Crystal  Space group  Method  Result
NaSbTeO₆  Imma, No. 74  DFT-r2SCAN  net magnetic moment μ 0.00 Bohr magnetons per atom
GaIn₃Sb₄ with −1% applied strain  -  DFT-PBEsol  ΔEf relative to the binaries 10.3 meV atom⁻¹